Simulation summary

* Sr2CaPN (space group P4/mmm, #123): r²SCAN energy of formation -1.05 eV/atom
* NaH2PO2 (space group C2/m, #12): r²SCAN+rVV10 energy of formation -1.40 eV/atom; vs observed: NaH2PO2 (phase not stated): formation enthalpy -200.5 kcal/mol, or -1.449 eV/atom (298 K)